Computed values

r2SCAN+rVV10 predicts that monoclinic Cl2 Dy1 H1 (101) (P2<sub>1</sub>/m, no. 11) (remark: perhaps lowered by a distortion) has a surface energy σ of 0.21 J/m².
r²SCAN predicts that trigonal As2 Te1 Y3 (10-13) (P-3m1, no. 164) has a surface energy σ of 0.78 J/m².
r²SCAN predicts that orthorhombic As1 Hf1 Te1 (011) (Immm, no. 71) has a surface energy σ of 0.33 J/m².
r2SCAN+rVV10 predicts that chalcopyrite CuAlTe<sub>2</sub> (102) has a surface energy σ of 0.57 J/m².
r²SCAN gives hexagonal Fe3 Si1 Zr2 (21-30) (P6<sub>3</sub>/mmc, no. 194) a surface energy σ of 2.43 J/m².
r²SCAN gives cubic Mn1 Ta1 (110) (Pm-3m, no. 221) (no spin) a surface energy σ of 3.32 J/m².
r2SCAN+D4 gives orthorhombic As1 La1 Te1 (112) (Pnma, no. 62) a surface energy σ of 0.79 J/m².
r²SCAN predicts that orthorhombic B2 Dy1 Fe5 (121) (Immm, no. 71) has a surface energy σ of 2.34 J/m².